Calculated properties

Re_2 cluster supported on a MoTe2 monolayer (most stable structure located, not reacted with the substrate) was studied in r2SCAN+rVV10 (remark: this method missed its lab check; rests on an intact structure that is metastable against reacting with the surface), where its ΔE per atom relative to bulk metal equals 5.11 eV and its per-atom atomization energy of the supported cluster, to free atoms and the bare surface equals 2.85 eV.
Within r2SCAN+rVV10, Mo_3/m-WO3(001) (clean surface) (most stable structure located, not reacted with the substrate) (remark: this method missed its lab check; may include a change of the surface itself; an atom lies within the surface; rests on an intact structure that is metastable against reacting with the surface) is found to have a ΔE per atom relative to bulk metal of 1.73 eV and a per-atom atomization energy of the supported cluster, to free atoms and the bare surface of 4.25 eV.
Within rev-vdW-DF2, a 6-atom Fe cluster on bare GaN(10-10) (lowest form found, unreacted with the surface) (remark: the same calculation in r2SCAN+rVV10 missed its lab check; a larger cell may hold a lower, longer shape; the flat form isn't level) is found to have a ΔE per atom relative to bulk metal of 1.33 eV, a per-atom atomization energy of the supported cluster, to free atoms and the bare surface of 3.71 eV and a ΔE of fission into supported clusters of size 3 and 3 of 1.31 eV.
Rh_4/m-ZrO2(-111) (clean surface) (most stable structure located, not reacted with the substrate) was studied in rev-vdW-DF2 (remark: the same calculation in r2SCAN+rVV10 missed its lab check), where its ΔE per atom relative to bulk metal equals 2.05 eV, its per-atom atomization energy of the supported cluster, to free atoms and the bare surface equals 4.06 eV and its ΔE of fission into supported clusters of size 2 and 2 equals 1.55 eV.